a (100)-oriented monoclinic In5P3As2 surface (No. 5) (d_slab = 9.4 Å) was studied in HSE06 hybrid DFT, where its valence band maximum below the vacuum level equals 4.9 eV.